{"compound": "Sb4Se3SI4", "space_group": "Pm", "system": "-1% uniaxial strain along [100]", "method": "PBE+D3(BJ)", "total energy per atom referenced to zero strain [meV/atom]": 0.290, "applied uniaxial stress (σ > 0 for tension) [GPa]": -0.291}
{"compound": "Sc2YN3", "space_group": "P-3m1, No. 164", "system": "-0.5% biaxial strain in the (0001) plane", "method": "PET-OMat-S (machine-learned potential)", "total energy per atom referenced to zero strain [meV/atom]": 0.831, "avg. in-plane stress (+ = tension) [GPa]": -2.113}
{"compound": "24R-SiC", "space_group": "R3m, No. 160", "system": "+0.8% biaxial strain in the (10-10) plane", "method": "DFT-PBE", "total energy per atom referenced to zero strain [meV/atom]": 2.164, "avg. in-plane stress (+ = tension) [GPa]": 4.155}
{"compound": "SiGe", "space_group": "P3m1, No. 156", "system": "-0.75% uniaxial strain along [0001]", "method": "PW91", "total energy per atom referenced to zero strain [meV/atom]": 0.680, "applied uniaxial stress (σ > 0 for tension) [GPa]": -1.315}
{"compound": "LiHfZr2", "space_group": "Pmm2, No. 25", "system": "-1.5% uniaxial strain along [001]", "method": "MACE-MPA-0 (machine-learned potential)", "total energy per atom referenced to zero strain [meV/atom]": 0.679, "applied uniaxial stress (σ > 0 for tension) [GPa]": -0.639}
{"compound": "Ga3AsSb2", "space_group": "I-4m2", "system": "+1.5% biaxial strain in the (001) plane", "method": "LAK", "remark": "doubtful", "total energy per atom referenced to zero strain [meV/atom]": 4.224}
{"compound": "HfTiO4", "space_group": "P21/c, No. 14", "system": "+1% uniaxial strain along [100]", "method": "DFT-PBEsol", "total energy per atom referenced to zero strain [meV/atom]": 0.643, "applied uniaxial stress (σ > 0 for tension) [GPa]": 1.795}
{"compound": "TiTaNbCo9", "space_group": "P4mm, No. 99", "system": "+2.4% biaxial strain in the (001) plane, other dimensions held", "method": "PET-OMAD-S (machine-learned potential)", "total energy per atom referenced to zero strain [meV/atom]": 19.91, "avg. in-plane stress (+ = tension) [GPa]": 11.57}